Compound, Symmetry, System, Method, Remark, Substitution energy [eV]
NiAs-type PtSn, -, "Ti on the Pt site, 1 of 16 replaced", GGA-PBEsol, doubtful, 1.13
TaVO5, Pnma, "H substituting for O (site 1 of 4), 1 in 20", HSE06, doubtful: it includes the strain energy of another functional's geometry, 4.66
AuCu3, P63/mmc, "Li substituting for Cu, 1 in 18", SevenNet-0 (machine-learned potential), -, -0.65
MgO4V2, No. 156, "Ti on the vanadium site (site 6 of 6), 1 of 12 replaced", r²SCAN, -, -1.68
γ-N3Nb4, No. 139, "Hf on the Nb site (5-fold site), 1 of 20 replaced", r²SCAN, -, -1.18
AlAs3Ga7N5, No. 1, "P on the N site (site 3 of 5), 1 of 10 replaced", WC, doubtful: it includes the strain energy of another functional's geometry, 0.51
Sc5Ge3, P63/mcm, "Na substituting for Ge, 1 in 12", GGA-PBEsol, -, 4.51
AuGeIn2Sr, No. 107, "Y on the Sr site, 1 of 5 replaced", PET-OMat-S (machine-learned potential), -, 0.68
P3PrZn3, No. 194, "Ga on the Zn site (3-fold site), 1 of 18 replaced", GAM, doubtful: it includes the strain energy of another functional's geometry, -0.78
SrRu4Sb12, Im-3, "Ga substituting for Sb, 1 in 24", BEEF-vdW, doubtful: it includes the strain energy of another functional's geometry, 0.58
Ti3SiC, Cmcm, "Mn substituting for Ti (14-fold site), 1 in 18", PET-OMat-S (machine-learned potential), -, 1.14
Sr2ZnS3, Pnma, "P substituting for S (site 2 of 3), 1 in 24", HSE06, -, 3.18